Computed values

| Crystal | Symmetry | System | Functional | Remark | Result |
|---|---|---|---|---|---|
| monoclinic HfO₂ | - | Ir atom occupying a Hf lattice site, N↑ − N↓ equivalent to 3 μB at q = +2 and 2 μB at q = +1, higher-lying local minimum at q = +1 | DD-r2SCAN | the spin is unsure; such values missed their lab check | relaxation energy (charge +2, from the geometry of charge +1) 0.82 eV; Huang Rhys factor (charge +2, from the geometry of charge +1) 18; effective phonon energy (charge +2, along the +2/+1 configuration coordinate) 36 meV; relaxation energy (charge +1, from the geometry of charge +2) 0.89 eV; Huang Rhys factor (charge +1, from the geometry of charge +2) 20; effective phonon energy (charge +1, along the +2/+1 configuration coordinate) 35 meV |
| free-standing Hf₀.₅Zr₀.₅O₂ slab (parent phase: polar orthorhombic Pca21, orientation: (111), cation layers: 5) | - | polar axis along c, alternating Hf and Zr planes, 1 HCl adsorbed per 45 Å² surface cell on each side | PBEsol on r2SCAN+rVV10 geometries | not checked against measurements; includes the effect of the field from its faces' net charge | excess energy per surface area (mean of both faces, relative to the crystal and free HCl at 0 K) 0.724 J/m²; energy relative to the bulk monoclinic (P21/c) phase and free HCl at 0 K 260.2 meV per cation; energy change from the bare film (per HCl taken up, negative if favorable) -1.775 eV |
| aqueous conversion of [Ce(HO2)(H2O)6]²⁺ (dodecahedral, doublet, ligand bound by 1 O and 1 OH, protonated at coordinated O) to [Ce(HO2)(H2O)7]²⁺ (capped square antiprismatic, doublet, ligand bound by 1 O and 1 OH, protonated at coordinated O) | - | balanced by liquid water; ligand, in any protonation state: peroxide | ωB97M-V/SMD//B3LYP-D4 with 12 explicit outer waters and a learned potential's vibrations | not checked against measurements; unsure by about 10 kJ/mol | standard Gibbs energy change at 25 °C 8.0 kJ/mol |
| beta-Ga₂O₃ | #12 | Cu atom occupying a Ga lattice site, 4i lattice site, nearest-neighbour shell of 6 O atoms, mean separation 2.00 Å | r²SCAN | - | Bader charge of the Cu atom (defect charge 0) 1.51 e; Bader charge of the Cu atom (defect charge -1) 1.26 e |
| gaseous TiMeF2⁻ | - | triplet, anion of: difluoro(methyl)titanium | ωB97X-D3(BJ) | a ground state's spin is unsure | zero-point energy 0.987 eV; lowest harmonic wavenumber 55 cm-1; highest harmonic wavenumber 3040 cm-1 |
| Al(CH₃)₂Br adsorbed on the Al-terminated Al₃Ta(110) surface | - | - | optB88-vdW//rev-vdW-DF2 | the same calculation in rev-vdW-DF2 missed its lab check on binding energies | harmonic free energy of adsorption at 10 Pa (200 °C) -0.12 eV; harmonic free energy of adsorption at 10 Pa (300 °C) 0.16 eV; harmonic free energy of adsorption at 10 Pa (400 °C) 0.44 eV |
| a-InGaZnO₄ (low density, 5.53 g/cc) | - | Ga atom (bonded to 4 O; 3.09 Å from the defect) at an O vacancy holding one H (charge -1; as H on metal; the missing O was bonded to 2 In, 1 Ga and 1 Zn; nearest metals Zn at 1.6 Å, In at 2.0 Å, In at 2.7 Å, Ga at 3.3 Å and Zn at 3.4 Å) | r²SCAN | such values missed their lab check; a learned potential made the glass; metals trap two of the electrons, and in HSE06 such forms are almost never as stable as charge +1; includes a lasting rearrangement of the glass | quadrupole coupling C_Q of ⁷¹Ga 18.2 MHz; field-gradient asymmetry η 0.64 |
| the gas-phase dissociation CH2=CMeCOOMe → CH3OCO + CH3CCH2 | - | parent molecule: methyl methacrylate | r2SCAN-D4//ωB97X-D3(BJ) | not checked against measurements | bond dissociation energy at 0 K 4.04 eV |
| NiAl | Pm-3m | Fe migration by the vacancy mechanism, on Ni's site, paired with a vacancy of Ni | RPBE on r2SCAN geometries | not checked against measurements; an upper bound; activation energies built on it missed their lab check | migration barrier (in all three dimensions) 2.55 eV; top of the highest hop in which the guest moves (above the lowest guest-vacancy pair) 2.53 eV |
| bare Rh(111) | - | O atom (bonded to C, and to Rh of the surface) of intact adsorbed CF3COOH, coverage 1.01 per nm² | RPBE ΔSCF on r2SCAN+rVV10 geometries | its lab check passed, but had no case like this | core-level O 1s binding energy (from the Fermi level, calibrated to one measured line) 530.26 eV |
| an O vacancy with added Cl near the interface of amorphous Al2O3 on amorphous InGa3Zn2O8 | - | 0.7 Å into the amorphous Al2O3 from interface 1 | HISS | one site in one model; a lower structure may be missing; not checked against measurements | passivation reaction energy (negative if exothermic) exchanging atoms with Cl2 molecules (Fermi level at mid-gap of amorphous InGa3Zn2O8) 0.21 eV; passivation reaction energy (negative if exothermic) from HCl, releasing 1/2 H2 (Fermi level at mid-gap of amorphous InGa3Zn2O8) 1.23 eV |
| otherwise H-covered Ge(110) | - | reaction H2S(g) → SH* + H* (dissociative adsorption) at two bonded surface atoms (bare Ge and bare Ge), 1.36 nm² cell | transition-state theory on rev-vdW-DF2//r2SCAN+rVV10 | r2SCAN+rVV10 missed its lab check on barriers | log10 of the rate of crossing the barrier in s⁻¹ (from the gas at 1 Torr, per free site, 300 °C) 2.8; log10 of the rate of crossing the barrier in s⁻¹ (from the gas at 1 Torr, per free site, 400 °C) 2.6; log10 of the rate of crossing the barrier in s⁻¹ (from the gas at 1 Torr, per free site, 500 °C) 2.6; log10 of the rate constant of crossing the barrier in s⁻¹ (from the adsorbed state, 300 °C) 8.7; log10 of the rate constant of crossing the barrier in s⁻¹ (from the adsorbed state, 400 °C) 9.3; log10 of the rate constant of crossing the barrier in s⁻¹ (from the adsorbed state, 500 °C) 9.7 |